Simulation summary

* Si_Co substitutional defect at the coincidence-site interface of B20-type CoSi(001) and Ti-terminated TiN(111), substituting on the most open Co site, one antisite atom per 1.15 nm², matched at 6:15 surface cells, rotated by 0°, TiN strained by 1.5% and -2.4%: DFT (r2SCAN) (remark: not checked against measurements; an idealized interface, with no sites tried inside the TiN; the host has moments that may be an artifact; the interface was relaxed in a higher electronic state) solute binding energy relative to a substitutional site in bulk CoSi, negative if bound -1.99 eV